First-principles data

According to r2SCAN, BaSr3AsSbBr2 (Pm, monoclinic) has a static dielectric constant of 12.4.
According to PBEsol, Na2RbPS4 (I-42m, tetragonal) has a static dielectric constant of 7.4.